Task: estimate the r2SCAN shifted to the HSE06 gap + spin-orbit coupling result for ordered W0.5Mo0.5Se2 [P-6m2, No. 187].
Answer: zero-frequency electronic refractive index 3.53, electronic dielectric constant 12.5, 589 nm refractive index 4.28, long-wavelength birefringence 0.725, birefringence at 589 nm 1.345 and energy at which direct absorption first reaches 1 per micrometre 1.69 eV

Q: What does r2SCAN give for AlBaSi [Pnma, No. 62]?
A: The volume-normalised absorption cross-section of a small spherical particle in water over 400–700 nm is 14 μm²/μm³ and the volume-normalised absorption cross-section of a small spherical particle in water over 700–1350 nm is 7.4 μm²/μm³.

Task: estimate the r2SCAN shifted to the HSE06 gap result for LaAu3F12 [R-3c].
Answer: RI at 589 nm (polarization ⊥ c) 1.71 and c-axis refractive index at 589 nm 1.55

Q: What does r2SCAN give for NbV5W6 [Immm, No. 71]?
A: The heat of formation is -0.1 eV per atom.

Q: What does r2SCAN+U give for Ba2O6WY [R-3m, No. 166]?
A: The electron DOS mass m_de is 1.5 mₑ, the electron effective density of states (Nc) at 300 K is 4.8e+19 cm^-3, the ΔE to next CB (same spin) is 0.00 eV, the hole effective mass is 3.2 mₑ, the DOS effective mass m*_DOS (holes) is 5.8 mₑ and the VB effective density of states at 300 K is 3.5e+20 cm^-3.

Task: estimate the r2SCAN result for Nb2Pd6Ru [C2/m, No. 12].
Answer: colour parameter L* 82, CIELAB red-green coordinate a* 0.00, yellowness (b*) 1 and chroma C* 1

Q: What does r2SCAN give for F2OPd2 [I41/amd, No. 141]?
A: The electron DOS mass m_de is 7.6 mₑ, the electron effective density of states (Nc) at 300 K is 5.3e+20 cm^-3, the gap to the next-higher conduction band is 0.82 eV, the hole effective mass is 6.0 mₑ, the DOS effective mass m*_DOS (holes) is 13 mₑ and the VB effective density of states at 300 K is 1.1e+21 cm^-3.

Task: estimate the r2SCAN shifted to the HSE06 gap result for Sr3P2O2S6 [P-3m1].
Answer: energy at which direct absorption first reaches 1 per micrometre 3.73 eV, theoretical excess of the optical onset over the energy gap 0.91 eV, energy at which direct absorption first reaches 10 per micrometre 5.03 eV, optical absorption coefficient for vertical transitions at a wavelength of 589 nm 0.00 per μm and theoretical maximum power conversion efficiency of a 0.5 μm thick solar cell from direct absorption 0.5 %

Q: What does r2SCAN+rVV10 shifted to the HSE06 gap give for LiLaTe2 [Pmmn]?
A: The refractive index n along [100] at λ = 589 nm is 3.00, the index of refraction for b-polarized light (589 nm) is 3.04 and the c-axis refractive index at 589 nm is 3.15.

Q: What does r2SCAN give for O6PtSr2Y [P21/c, No. 14]?
A: The magnetization is 0.085 T and the electron spin polarisation at ε_F is -98 %.

Q: What does r2SCAN+rVV10 give for HfS3Sr [R-3, No. 148]?
A: The theoretical direct band gap is 2.88 eV and the theoretical band gap with SOC is 2.73 eV.

Task: estimate the r2SCAN result for Au2Ga4Na [Pnma, No. 62].
Answer: average QTAIM atomic volume of Na 9.6 Å^3, average QTAIM atomic volume of Au 27.0 Å^3 and average QTAIM atomic volume of Ga 17.5 Å^3

Q: What does r2SCAN give for MgSc2Zr [P4mm, No. 99]?
A: The heat of formation is 0.0 eV per atom.

Q: What does r2SCAN give for AuMgMn2N [P4/mmm, No. 123]?
A: The avg. Bader charge (Mg) is 1.66 e, the avg. Bader charge (Mn) is 0.96 e, the avg. Bader charge (Au) is -1.72 e and the avg. Bader charge (N) is -1.86 e.

Task: estimate the r2SCAN result for Ca2Ir [I4/mcm].
Answer: 11 component of the elastic stiffness tensor in Voigt notation 97.1 GPa, 12 component of the elastic stiffness tensor in Voigt notation 41.9 GPa, 13 component of the elastic stiffness tensor in Voigt notation 33.8 GPa, 33 component of the elastic stiffness tensor in Voigt notation 92.4 GPa, 44 component of the elastic stiffness tensor in Voigt notation 19.7 GPa and 66 component of the elastic stiffness tensor in Voigt notation 41.7 GPa

Q: What does r2SCAN give for Au3PtZr4 [Cm, No. 8]?
A: The total spin moment (SOC included) is 0.28 μB per formula unit.